Calculated properties

Task: estimate the DFT (r2SCAN) result for an O atom (bonded to 1 In and 2 Ga; 2.91 Å from the defect) at an O vacancy holding one H (charge -1; as H on metal; the missing O was bonded to 1 In and 3 Ga; nearest metals Ga at 1.7 Å, Ga at 1.9 Å, Ga at 2.2 Å, In at 2.5 Å and Ga at 3.4 Å) in amorphous In-Ga-O with In:Ga = 1:2 (remark: not checked against measurements; a learned potential made the glass; it may ionize in a larger cell; metals trap two of the electrons, and in HSE06 such forms are almost never as stable as charge +1; without the cell's charged background, about 0.2 eV higher per unit of positive charge; with the core hole its sign may differ).
Answer: initial-state O 1s binding-energy shift (relative to its element's mean in the defect-free film) 0.14 eV and initial-state O 1s binding-energy shift (relative to the same atom without the defect) 0.31 eV

Q: What does DFT (r2SCAN) give for an O atom (bonded to 1 Ga and 2 Zn; 3.26 Å from the defect) at an O vacancy with one H 2.4 Å away (charge -1; as H on metal; the missing O was bonded to 2 Ga and 1 Zn; the metals nearest to the vacant site are Ga at 1.5 Å, Zn at 1.7 Å, Ga at 2.1 Å, Ga at 2.6 Å and Ga at 2.9 Å) in amorphous Ga-Zn-O with Ga:Zn = 5:1 (remark: not checked against measurements; a learned potential made the glass; metals trap two of the electrons; without the cell's charged background, about 0.2 eV higher per unit of positive charge; with the core hole its sign may differ)?
A: The initial-state O 1s binding-energy shift (relative to its element's mean in the defect-free film) is -0.73 eV and the initial-state O 1s binding-energy shift (relative to the same atom without the defect) is -0.12 eV.

Task: estimate the DFT (r2SCAN) result for an O atom (bonded to 1 In, 1 Ga and 1 Zn; 3.68 Å from the defect) at interstitial H (charge +1; as a hydroxyl; nearest metals Ga at 2.5 Å, In at 2.7 Å, In at 2.9 Å, Zn at 3.1 Å and Ga at 3.1 Å) in a-In–Ga–Zn–O with cation ratio In:Ga:Zn = 2:3:1 (remark: not checked against measurements; a learned potential made the glass; without the cell's charged background, about 0.2 eV higher per unit of positive charge; with the core hole its sign may differ).
Answer: initial-state O 1s binding-energy shift (relative to its element's mean in the defect-free film) -1.03 eV and initial-state O 1s binding-energy shift (relative to the same atom without the defect) -0.04 eV

Task: estimate the DFT (r2SCAN) result for an O atom (bonded to 4 In; 3.54 Å from the defect) at an O vacancy (charge 0; the missing O was bonded to 4 In; nearest metals In at 1.7 Å, In at 2.4 Å, In at 2.5 Å, In at 2.8 Å and Zn at 3.7 Å) in amorphous In-Zn oxide (In:Zn = 2:1) (remark: not checked against measurements; a learned potential made the glass; includes a lasting rearrangement of the glass; with the core hole its sign may differ).
Answer: initial-state O 1s binding-energy shift (relative to its element's mean in the defect-free film) 0.50 eV and initial-state O 1s binding-energy shift (relative to the same atom without the defect) 0.19 eV

Q: What does DFT (r2SCAN) give for an O atom (bonded to 1 In and 3 Zn; 2.91 Å from the defect) at an O vacancy with one H 3.4 Å away (charge -1; as H on metal; the missing O was bonded to 3 In and 1 Zn; the metals nearest to the vacant site are In at 1.7 Å, Zn at 2.0 Å, Zn at 2.2 Å, Zn at 2.7 Å and Zn at 3.0 Å) in amorphous In-Zn-O with In:Zn = 1:3 (remark: not checked against measurements; a learned potential made the glass; it may ionize in a larger cell; metals trap two of the electrons, and in HSE06 such forms are almost never as stable as charge +1; without the cell's charged background, about 0.2 eV higher per unit of positive charge; with the core hole its sign may differ)?
A: The initial-state O 1s binding-energy shift (relative to its element's mean in the defect-free film) is -0.51 eV and the initial-state O 1s binding-energy shift (relative to the same atom without the defect) is -0.15 eV.

Q: What does DFT (r2SCAN) give for an O atom (bonded to 3 Ga; 3.12 Å from the defect) at interstitial H (charge -1; as a hydroxyl; nearest metals Ga at 2.5 Å, Ga at 2.5 Å, Ga at 2.6 Å, Ga at 2.6 Å and Ga at 3.0 Å) in amorphous In-Ga-O with In:Ga = 1:5 (remark: not checked against measurements; a learned potential made the glass; metals trap two of the electrons, and in HSE06 such forms are almost never as stable as charge +1; without the cell's charged background, about 0.2 eV higher per unit of positive charge; with the core hole its sign may differ)?
A: The initial-state O 1s binding-energy shift (relative to its element's mean in the defect-free film) is -0.17 eV and the initial-state O 1s binding-energy shift (relative to the same atom without the defect) is 0.04 eV.

Q: What does DFT (r2SCAN) give for an O atom (bonded to 3 In and 1 Zn; 3.14 Å from the defect) at an O vacancy holding one H (charge -1; as H on metal; the missing O was bonded to 4 In; nearest metals In at 2.0 Å, In at 2.0 Å, In at 2.5 Å, In at 2.5 Å and Zn at 3.4 Å) in amorphous In-Ga-Zn oxide (In:Ga:Zn = 10:1:1) (remark: not checked against measurements; a learned potential made the glass; it may ionize in a larger cell; metals trap two of the electrons, and in HSE06 such forms are almost never as stable as charge +1; without the cell's charged background, about 0.2 eV higher per unit of positive charge; with the core hole its sign may differ)?
A: The initial-state O 1s binding-energy shift (relative to its element's mean in the defect-free film) is 0.43 eV and the initial-state O 1s binding-energy shift (relative to the same atom without the defect) is -0.09 eV.

Task: estimate the DFT (r2SCAN) result for an O atom (bonded to 3 Ga and 1 Zn; 2.91 Å from the defect) at an O vacancy holding one H (charge +1; as H on metal; the missing O was bonded to 2 Ga and 1 Zn; nearest metals Ga at 1.7 Å, Zn at 2.0 Å, Ga at 2.5 Å, Zn at 2.9 Å and Ga at 3.1 Å) in amorphous Ga-Zn-O with Ga:Zn = 2:1 (remark: not checked against measurements; a learned potential made the glass; includes a lasting rearrangement of the glass; without the cell's charged background, about 0.2 eV higher per unit of positive charge; with the core hole its sign may differ).
Answer: initial-state O 1s binding-energy shift (relative to its element's mean in the defect-free film) 0.10 eV and initial-state O 1s binding-energy shift (relative to the same atom without the defect) -0.15 eV

Task: estimate the DFT (r2SCAN) result for an O atom (bonded to 2 In and 2 Ga; 3.37 Å from the defect) at an O vacancy with one H 2.2 Å away (charge -1; as H on metal; the missing O was bonded to 2 In and 2 Ga; the metals nearest to the vacant site are In at 1.5 Å, Zn at 1.7 Å, In at 2.3 Å, Ga at 2.8 Å and Ga at 3.7 Å) in amorphous In-Ga-Zn oxide (In:Ga:Zn = 4:2:3) (remark: not checked against measurements; a learned potential made the glass; metals trap two of the electrons, and in HSE06 such forms are almost never as stable as charge +1; without the cell's charged background, about 0.2 eV higher per unit of positive charge; with the core hole its sign may differ).
Answer: initial-state O 1s binding-energy shift (relative to its element's mean in the defect-free film) 0.55 eV and initial-state O 1s binding-energy shift (relative to the same atom without the defect) -0.01 eV

Task: estimate the DFT (r2SCAN) result for an O atom (bonded to 3 In and 1 Zn; 3.16 Å from the defect) at an O vacancy holding one H (charge +1; as H on metal; the missing O was bonded to 3 In; nearest metals In at 1.9 Å, In at 2.3 Å, In at 2.6 Å, Zn at 3.3 Å and Zn at 3.3 Å) in amorphous In-Zn oxide (In:Zn = 1:1) (remark: not checked against measurements; a learned potential made the glass; includes a lasting rearrangement of the glass; without the cell's charged background, about 0.2 eV higher per unit of positive charge; with the core hole its sign may differ).
Answer: initial-state O 1s binding-energy shift (relative to its element's mean in the defect-free film) 0.16 eV and initial-state O 1s binding-energy shift (relative to the same atom without the defect) -0.29 eV

Task: estimate the DFT (r2SCAN) result for an O atom (bonded to 2 In and 2 Zn; 3.60 Å from the defect) at interstitial H (charge -1; as H on metal; nearest metals Zn at 1.5 Å, Zn at 1.8 Å, Zn at 1.9 Å, Zn at 2.9 Å and Zn at 3.4 Å) in a-In–Ga–Zn–O with cation ratio In:Ga:Zn = 2:1:3 (remark: not checked against measurements; a learned potential made the glass; usually not the lowest form at this charge; includes a lasting rearrangement of the glass; without the cell's charged background, about 0.2 eV higher per unit of positive charge; with the core hole its sign may differ).
Answer: initial-state O 1s binding-energy shift (relative to its element's mean in the defect-free film) -0.06 eV and initial-state O 1s binding-energy shift (relative to the same atom without the defect) -0.65 eV

Q: What does DFT (r2SCAN) give for an O atom (bonded to 4 In; 3.52 Å from the defect) at an O vacancy holding one H (charge +1; as H on metal; the missing O was bonded to 2 In and 1 Ga; nearest metals Ga at 1.9 Å, In at 2.1 Å, In at 2.7 Å, In at 3.3 Å and In at 3.5 Å) in amorphous In-Ga oxide (In:Ga = 2:1) (remark: not checked against measurements; a learned potential made the glass; without the cell's charged background, about 0.2 eV higher per unit of positive charge; with the core hole its sign may differ)?
A: The initial-state O 1s binding-energy shift (relative to its element's mean in the defect-free film) is -0.40 eV and the initial-state O 1s binding-energy shift (relative to the same atom without the defect) is 0.01 eV.

Q: What does DFT (r2SCAN) give for an O atom (bonded to 1 In, 1 Ga and 2 Zn; 2.80 Å from the defect) at an O vacancy holding one H (charge -1; as H on metal; the missing O was bonded to 1 Ga and 2 Zn; nearest metals Ga at 1.6 Å, Zn at 1.7 Å, Zn at 2.3 Å, Zn at 3.1 Å and Zn at 3.2 Å) in a-In–Ga–Zn–O with cation ratio In:Ga:Zn = 1:1:4 (remark: not checked against measurements; a learned potential made the glass; metals trap two of the electrons, and in HSE06 such forms are almost never as stable as charge +1; without the cell's charged background, about 0.2 eV higher per unit of positive charge; with the core hole its sign may differ)?
A: The initial-state O 1s binding-energy shift (relative to its element's mean in the defect-free film) is 0.12 eV and the initial-state O 1s binding-energy shift (relative to the same atom without the defect) is -0.18 eV.

Q: What does DFT (r2SCAN) give for an O atom (bonded to 2 In and 2 Zn; 2.71 Å from the defect) at interstitial H (charge +1; as a hydroxyl; nearest metals In at 2.4 Å, In at 2.6 Å, Zn at 2.8 Å, In at 2.8 Å and In at 2.8 Å) in amorphous In-Zn-O with In:Zn = 5:1 (remark: not checked against measurements; a learned potential made the glass; without the cell's charged background, about 0.2 eV higher per unit of positive charge; with the core hole its sign may differ)?
A: The initial-state O 1s binding-energy shift (relative to its element's mean in the defect-free film) is -0.36 eV and the initial-state O 1s binding-energy shift (relative to the same atom without the defect) is 0.03 eV.

Q: What does DFT (r2SCAN) give for an O atom (bonded to 4 In; 3.59 Å from the defect) at interstitial H (charge +1; as a hydroxyl; nearest metals In at 2.4 Å, In at 2.4 Å, In at 2.5 Å, In at 2.7 Å and In at 3.5 Å) in amorphous In2O3 (remark: not checked against measurements; a learned potential made the glass; the structure isn't a minimum in HSE06; without the cell's charged background, about 0.2 eV higher per unit of positive charge; with the core hole its sign may differ)?
A: The initial-state O 1s binding-energy shift (relative to its element's mean in the defect-free film) is 0.33 eV and the initial-state O 1s binding-energy shift (relative to the same atom without the defect) is 0.25 eV.

Q: What does DFT (r2SCAN) give for an O atom (bonded to 2 Ga and 1 Zn; 3.37 Å from the defect) at an O vacancy (charge +2; the missing O was bonded to 1 Ga and 2 Zn; nearest metals Zn at 2.2 Å, Ga at 2.7 Å, Zn at 2.8 Å, Zn at 3.0 Å and Ga at 3.5 Å) in amorphous InGaZnO4 cooled from the melt at 3 K/ps (remark: not checked against measurements; a learned potential made the glass; includes a lasting rearrangement of the glass; without the cell's charged background, about 0.2 eV higher per unit of positive charge; with the core hole its sign may differ)?
A: The initial-state O 1s binding-energy shift (relative to its element's mean in the defect-free film) is -0.16 eV and the initial-state O 1s binding-energy shift (relative to the same atom without the defect) is -0.29 eV.

Task: estimate the DFT (r2SCAN) result for an O atom (bonded to 3 In, 1 Ga and 1 Zn; 3.67 Å from the defect) at interstitial H (charge -1; as H on metal; nearest metals In at 1.8 Å, In at 2.2 Å, Zn at 2.8 Å, In at 3.2 Å and Ga at 3.4 Å) in amorphous In-Ga-Zn oxide (In:Ga:Zn = 3:2:1) (remark: not checked against measurements; a learned potential made the glass; usually not the lowest form at this charge; without the cell's charged background, about 0.2 eV higher per unit of positive charge; with the core hole its sign may differ).
Answer: initial-state O 1s binding-energy shift (relative to its element's mean in the defect-free film) 0.18 eV and initial-state O 1s binding-energy shift (relative to the same atom without the defect) -0.31 eV

Q: What does DFT (r2SCAN) give for an O atom (bonded to 1 In and 2 Ga; to 2 In and 2 Ga without the defect; 3.70 Å from the defect) at interstitial H (charge +1; as a hydroxyl; nearest metals Ga at 2.4 Å, In at 2.6 Å, In at 2.7 Å, In at 2.9 Å and In at 3.1 Å) in amorphous In-Ga-O with In:Ga = 3:1 (remark: not checked against measurements; a learned potential made the glass; without the cell's charged background, about 0.2 eV higher per unit of positive charge; with the core hole its sign may differ)?
A: The initial-state O 1s binding-energy shift (relative to its element's mean in the defect-free film) is 0.03 eV and the initial-state O 1s binding-energy shift (relative to the same atom without the defect) is 0.14 eV.

Task: estimate the DFT (r2SCAN) result for an O atom (bonded to 1 In, 1 Ga and 1 Zn; 2.53 Å from the defect) at an O vacancy (charge +2; the missing O was bonded to 2 In and 1 Ga; nearest metals Ga at 1.7 Å, In at 2.1 Å, In at 2.3 Å, In at 3.2 Å and Ga at 3.3 Å) in amorphous In-Ga-Zn oxide (In:Ga:Zn = 3:1:1) (remark: not checked against measurements; a learned potential made the glass; without the cell's charged background, about 0.2 eV higher per unit of positive charge; with the core hole its sign may differ).
Answer: initial-state O 1s binding-energy shift (relative to its element's mean in the defect-free film) 0.16 eV and initial-state O 1s binding-energy shift (relative to the same atom without the defect) 0.17 eV

Task: estimate the DFT (r2SCAN) result for an O atom (bonded to 1 In, 1 Ga and 1 Zn; 3.35 Å from the defect) at an O vacancy holding two H (charge 0; as two H on metals; the missing O was bonded to 1 In, 1 Ga and 2 Zn; nearest metals Zn at 1.9 Å, Zn at 2.0 Å, In at 2.2 Å, Ga at 2.3 Å and Ga at 3.6 Å) in a-In–Ga–Zn–O with cation ratio In:Ga:Zn = 1:4:1 (remark: not checked against measurements; a learned potential made the glass; includes a lasting rearrangement of the glass; with the core hole its sign may differ).
Answer: initial-state O 1s binding-energy shift (relative to its element's mean in the defect-free film) -0.21 eV and initial-state O 1s binding-energy shift (relative to the same atom without the defect) 0.18 eV

Task: estimate the DFT (r2SCAN) result for an O atom (bonded to 2 In and 1 Ga; 3.09 Å from the defect) at interstitial H (charge -1; as a hydroxyl; nearest metals In at 2.6 Å, In at 2.6 Å, In at 2.7 Å, Ga at 3.1 Å and In at 3.1 Å) in a-In–Ga–Zn–O with cation ratio In:Ga:Zn = 4:1:1 (remark: not checked against measurements; a learned potential made the glass; metals trap two of the electrons, and in HSE06 such forms are almost never as stable as charge +1; includes a lasting rearrangement of the glass; without the cell's charged background, about 0.2 eV higher per unit of positive charge; with the core hole its sign may differ).
Answer: initial-state O 1s binding-energy shift (relative to its element's mean in the defect-free film) -0.42 eV and initial-state O 1s binding-energy shift (relative to the same atom without the defect) 0.02 eV

Q: What does DFT (r2SCAN) give for an O atom (bonded to 1 Ga and 3 Zn; 2.71 Å from the defect) at interstitial H (charge -1; as H on metal; nearest metals Zn at 1.7 Å, Zn at 1.8 Å, Zn at 2.9 Å, Zn at 3.0 Å and Ga at 3.1 Å) in amorphous Ga-Zn-O with Ga:Zn = 1:5 (remark: not checked against measurements; a learned potential made the glass; usually not the lowest form at this charge; without the cell's charged background, about 0.2 eV higher per unit of positive charge; with the core hole its sign may differ)?
A: The initial-state O 1s binding-energy shift (relative to its element's mean in the defect-free film) is 0.13 eV and the initial-state O 1s binding-energy shift (relative to the same atom without the defect) is -0.24 eV.

Q: What does DFT (r2SCAN) give for an O atom (bonded to 2 In and 2 Zn; 3.73 Å from the defect) at interstitial H (charge -1; as a hydroxyl; nearest metals Zn at 2.5 Å, Zn at 2.5 Å, Zn at 2.6 Å, Zn at 2.7 Å and In at 2.9 Å) in amorphous In-Zn-O with In:Zn = 1:5 (remark: not checked against measurements; a learned potential made the glass; it may ionize in a larger cell; metals trap two of the electrons, and in HSE06 such forms are almost never as stable as charge +1; includes a lasting rearrangement of the glass; without the cell's charged background, about 0.2 eV higher per unit of positive charge; with the core hole its sign may differ)?
A: The initial-state O 1s binding-energy shift (relative to its element's mean in the defect-free film) is -0.11 eV and the initial-state O 1s binding-energy shift (relative to the same atom without the defect) is 0.08 eV.

Q: What does DFT (r2SCAN) give for an O atom (bonded to 2 Ga and 1 Zn; 2.87 Å from the defect) at an O vacancy holding one H (charge +1; as H on metal; the missing O was bonded to 2 Ga and 1 Zn; nearest metals Ga at 1.8 Å, Ga at 1.9 Å, Zn at 2.2 Å, Ga at 2.9 Å and Zn at 3.4 Å) in a-In–Ga–Zn–O with cation ratio In:Ga:Zn = 1:3:2 (remark: not checked against measurements; a learned potential made the glass; without the cell's charged background, about 0.2 eV higher per unit of positive charge; with the core hole its sign may differ)?
A: The initial-state O 1s binding-energy shift (relative to its element's mean in the defect-free film) is 0.10 eV and the initial-state O 1s binding-energy shift (relative to the same atom without the defect) is 0.15 eV.

Task: estimate the DFT (r2SCAN) result for an O atom (bonded to 1 In and 2 Zn; 3.73 Å from the defect) at an O vacancy holding two H (charge +2; as one H on metal and a hydroxyl; the missing O was bonded to 2 In and 2 Zn; nearest metals In at 2.1 Å, Zn at 2.1 Å, Zn at 2.4 Å, In at 2.8 Å and Zn at 3.0 Å) in amorphous In-Zn-O with In:Zn = 1:2 (remark: not checked against measurements; a learned potential made the glass; without the cell's charged background, about 0.2 eV higher per unit of positive charge; with the core hole its sign may differ).
Answer: initial-state O 1s binding-energy shift (relative to its element's mean in the defect-free film) -0.19 eV and initial-state O 1s binding-energy shift (relative to the same atom without the defect) 0.09 eV

Q: What does DFT (r2SCAN) give for an O atom (bonded to 3 Ga; 3.35 Å from the defect) at interstitial H (charge -1; as H on metal; nearest metals Zn at 1.6 Å, Ga at 1.8 Å, Ga at 2.6 Å, Ga at 3.2 Å and In at 3.2 Å) in amorphous In-Ga-Zn oxide (In:Ga:Zn = 1:2:1) (remark: not checked against measurements; a learned potential made the glass; usually not the lowest form at this charge; includes a lasting rearrangement of the glass; without the cell's charged background, about 0.2 eV higher per unit of positive charge; with the core hole its sign may differ)?
A: The initial-state O 1s binding-energy shift (relative to its element's mean in the defect-free film) is 0.02 eV and the initial-state O 1s binding-energy shift (relative to the same atom without the defect) is -0.22 eV.

Q: What does DFT (r2SCAN) give for an O atom (bonded to 2 Ga and 2 Zn; to 2 Ga and 1 Zn without the defect; 2.56 Å from the defect) at interstitial H (charge -1; as H on metal; nearest metals Ga at 1.5 Å, Zn at 2.8 Å, Zn at 2.9 Å, Ga at 3.1 Å and Ga at 3.2 Å) in amorphous Ga-Zn-O with Ga:Zn = 1:1 (remark: not checked against measurements; a learned potential made the glass; usually not the lowest form at this charge; without the cell's charged background, about 0.2 eV higher per unit of positive charge; with the core hole its sign may differ)?
A: The initial-state O 1s binding-energy shift (relative to its element's mean in the defect-free film) is -0.23 eV and the initial-state O 1s binding-energy shift (relative to the same atom without the defect) is -0.41 eV.